Au on Ge's site in diamond-cubic Ge (Fd-3m) (net spin 0 μB at charge -1 and 1 μB at charge -2) was studied in HISS (remark: the spin is unsure; such values missed their lab check), where its FWHM at 0 K of the luminescence from electron capture by a centre of charge -1 equals 0.08 eV and its photoluminescence linewidth at 0 K for recombination of a valence-band hole with the defect in charge state -2 equals 0.08 eV.
A Zn atom (with a share of the trapped electrons; neighbours O at 1.96, 2.05 and 2.07 Å; nearest metal In at 2.67 Å; 2.99 Å from the defect) at interstitial H (charge -1; as a hydroxyl; nearest metals Ga at 2.4 Å, Zn at 2.6 Å, In at 2.9 Å, Zn at 3.0 Å and Zn at 3.0 Å) in In-Ga-Zn oxide (amorphous, 1:3:2 metal atomic ratio) was studied in r²SCAN ΔSCF (remark: not checked against measurements; a learned potential made the glass; metals trap two of the electrons, and in HSE06 such forms are almost never as stable as charge +1; includes a lasting rearrangement of the glass; without the cell's charged background, about 0.2 eV higher per unit of positive charge), where its Zn 2p BE shift vs. mean Zn BE of the defect-free film equals 0.17 eV.
Within r²SCAN + Boltzmann transport with a constant relaxation time, 6H-CaAlSi (P63/mmc) (r2SCAN structure) (remark: this method missed its lab check on Hall coefficients for a constant mean free path; the mean Hall coefficient's sign depends on the scattering that is assumed; so anisotropic that a polycrystal's value can lie far from the mean) is found to have a low-field Hall coefficient R0 for H ∥ a at T = 295 K of 2.63 ×10⁻¹⁰ m³/C, a 295 K low-field ordinary Hall coefficient (B along c, electrons negative, holes positive) of -0.801 ×10⁻¹⁰ m³/C and a low-field ordinary Hall constant at 295 K, averaged over field directions (positive if hole-like) of 1.49 ×10⁻¹⁰ m³/C.
Within r²SCAN, Li and Nb co-doped wurtzite GaN (4.17% and 4.17% of cation sites, respectively) (zero stress, one Ga44Li2Nb2N48 special quasirandom structure (SQS), single-domain) (remark: not checked against measurements) is found to have a piezoelectric modulus e33 of 0.80 C/m2, a piezoelectric modulus e31 of -0.38 C/m2, a piezoelectric modulus e15 of -0.25 C/m2 and an effective e31 of a clamped film of -0.59 C/m2.
Within r²SCAN, an O atom (bonded to 3 In and 1 Zn; 3.56 Å from the defect) (the higher in coupling of 2 such) at interstitial H (charge -1; as H on metal; nearest metals In at 1.7 Å, Ga at 1.9 Å, Ga at 2.9 Å, In at 3.4 Å and In at 3.5 Å) in non-crystalline InGaZnO4 (remark: such values missed their lab check; a learned potential made the glass; usually not the lowest form at this charge) is found to have a NQCC C_Q for ¹⁷O of 3.08 MHz and a η (EFG) of 0.60.
ZrO2 + 6.25 at.% Gd (cation basis), orthorhombic Pbca, antipolar, with 1.56% of O sites empty to balance the dopant charge (in-plane cell vectors of the polar phase's (001) plane scaled by +1% biaxial strain, own orientation of lowest energy, one special quasi-random Zr30Gd2O63 cell) was studied in r²SCAN+rVV10, where its volume/cation equals 34.37 Å^3 and its mean in-plane stress (tensile positive) equals 2.8 GPa.
Within r²SCAN, an In atom (with a share of the trapped electrons; neighbours O at 2.11, 2.24, 2.26 and 2.44 Å; nearest metal Zn at 2.74 Å; 1.89 Å from the defect) at an O vacancy (charge 0; the missing O was bonded to 1 In and 3 Zn; nearest metals Zn at 1.7 Å, In at 1.9 Å, Zn at 2.1 Å, Zn at 2.4 Å and Zn at 3.2 Å) in amorphous In-Zn oxide (In:Zn = 1:3) (remark: a learned potential made the glass; it may ionize in a larger cell) is found to have a change in atomic-sphere s occupancy Δns (same atom, with the defect minus without) of 0.15.
the reaction SiH3N(C(CH3)(NCH(CH3)2))(CH(CH3)2)* → SiH2N(C(CH3)(NCH(CH3)2))(CH(CH3)2)* + H* on Ni/Si-terminated NiSi(111) was studied in harmonic transition-state theory on optB88-vdW//rev-vdW-DF2 (remark: the same calculation in rev-vdW-DF2 missed its lab check on barriers), where its 200 °C forward rate constant, log10(k/s⁻¹) equals 9.6, its 300 °C forward rate constant, log10(k/s⁻¹) equals 10.1, its 400 °C forward rate constant, log10(k/s⁻¹) equals 10.5, its log10(k_rev/s⁻¹) at 300 °C, per site at unit coverages equals -2.1 and its common logarithm of the reaction probability per molecule striking the surface from the gas at 300 °C equals 0.0.
A surface O atom (bonded to 2 Hf, and to Al of the adsorbate; 1.6 Å below the adsorbate-free surface's top heavy atom) beside intact adsorbed AlCl3 on a-HfO2 (6.7 OH/nm²) (coverage = 0.84/nm2) was studied in r²SCAN on r²SCAN+rVV10 geometries (remark: one small patch, and a learned potential made the glass; a bond of the surface opens), where its ground-state Bader charge of O equals -1.48 e and its Q_Bader of O (final state, incl. core-hole charge) equals -0.86 e.
Within harmonic transition-state theory on optB88-vdW//rev-vdW-DF2, the reaction Ti(N(CH3)2)2Cl2* + H* → Ti(N(CH3)2)Cl2* + HN(CH3)2* on Al-terminated γ-TiAl(110) (remark: the same calculation in rev-vdW-DF2 missed its lab check on barriers) is found to have a 200 °C forward rate constant per site at unit coverages, log10(k/s⁻¹) of -1.7, a 300 °C forward rate constant per site at unit coverages, log10(k/s⁻¹) of 1.2, a 400 °C forward rate constant per site at unit coverages, log10(k/s⁻¹) of 3.3 and a log10(k_rev/s⁻¹) at 300 °C, per site at unit coverages of 4.1.
the gas-phase abstraction MoBr4 + CH3 → MoBr3 + CH3Br was studied in CCSD(T)//ωB97X-D3(BJ) (remark: the same calculation in ωB97M-V missed its lab check on transition metals' reaction enthalpies), where its enthalpy of reaction at 298 K equals -16.7 kJ/mol.
the gas-phase dissociation WCp(CO)2 → W(CO)2 + Cp was studied in r²SCAN-D4//ωB97X-D3(BJ) (remark: not checked against measurements; a ground state's spin is unsure), where its bond dissociation energy (BDE) at 0 K equals 4.63 eV.
Within HSE06, a vacancy of O in θ-Al2O3 (C2/m) (charge +1, spin 1/2, on the O site with 3 Al at a mean 1.83 Å, about Cs symmetry, nucleus: Al with 3 O at 1.74 to 1.77 Å, with the most spin) (remark: this charge is never the stable one) is found to have a ²⁷Al nuclear quadrupole coupling constant (NQCC) of 10.7 MHz, a quadrupole asymmetry parameter of 0.43, a spin-up minus spin-down electron count in the atom's Voronoi cell of 0.423 electrons, a s-orbital spin population in the atom's PAW sphere of 0.049 electrons, a site-projected net spin of p character (PAW sphere) of 0.067 electrons and a d-orbital spin population in the atom's PAW sphere of 0.011 electrons.
Li on Ga's site in wurtzite GaN (P63mc) (charge -2, no free-carrier scattering, 1e20 defects/cm³) was studied in r²SCAN + T-matrix and Boltzmann transport (remark: this method missed its lab check on dopants that give free carriers; the defect's scattering is probably a little low), where its average inverse relaxation time for phonon-defect scattering at 1 THz (force-constant change ΔK only) equals 0.056 ns⁻¹, its average inverse relaxation time for phonon-defect scattering at 1.5 THz (force-constant change ΔK only) equals 0.29 ns⁻¹, its average inverse relaxation time for phonon-defect scattering at 2 THz (force-constant change ΔK only) equals 0.98 ns⁻¹, its average inverse relaxation time for phonon-defect scattering at 3 THz (force-constant change ΔK only) equals 8.7 ns⁻¹, its average inverse relaxation time for phonon-defect scattering at 4 THz (force-constant change ΔK only) equals 93 ns⁻¹ and its average inverse relaxation time for phonon-defect scattering at 6 THz (force-constant change ΔK only) equals 67 ns⁻¹.
Within transition-state theory on optB88-vdW//r²SCAN+rVV10, HfCl4 adsorbed on a full inhibitor layer of 1,3-dimethylimidazol-2-ylidene (bound by IMe → C5H7N2* + ½ H2; 3.8 per nm²), less one molecule per cell, on clean (0001) surface of ruthenium (slab cell with a surface area of 1.57 nm²) (remark: not checked against measurements; with estimated vibrations) is found to have a molecular desorption activation energy from the local Arrhenius slope at 250 °C of 0.90 eV, a common logarithm of k_des in s⁻¹ for the molecularly adsorbed species leaving intact at 150 °C of 6.9, a common logarithm of k_des in s⁻¹ for the molecularly adsorbed species leaving intact at 250 °C of 8.9 and a common logarithm of k_des in s⁻¹ for the molecularly adsorbed species leaving intact at 350 °C of 10.3.
Within detailed balance with unit sticking on r²SCAN+rVV10//rev-vdW-DF2, Si3H8 on the Si-terminated C49-TiSi2(021) surface (a < c < b) (remark: the same calculation in rev-vdW-DF2 missed its lab check on binding energies; an adsorbate has partly split) is found to have a log10(k_des/s⁻¹) at 200 °C of 6.7, a log10(k_des/s⁻¹) at 300 °C of 8.7 and a log10(k_des/s⁻¹) at 400 °C of 10.1.